Formula	Space group	Theory	Result
Ba2Pd4GaSn3	P-4m2	r2SCAN	mean net atomic charge of Ba from Bader analysis 1.28 e; mean net atomic charge of Pd from Bader analysis -0.82 e; mean net atomic charge of Ga from Bader analysis 0.18 e; mean net atomic charge of Sn from Bader analysis 0.18 e
Zr2Ni6Al	P-3m1, No. 164	r2SCAN	V/N 13.3 Å3/atom
AgIn3Se5	P1	r2SCAN+rVV10	principal EFG component V_zz at the Ag site 6.54 ×10²¹ V/m²; Ag quadrupolar asymmetry parameter η_Q 0.34
Pd4As	P-42_1c, No. 114	r2SCAN	C11 218 GPa; C12 134 GPa; C13 142 GPa; C33 194 GPa; C44 29.1 GPa; C66 46.4 GPa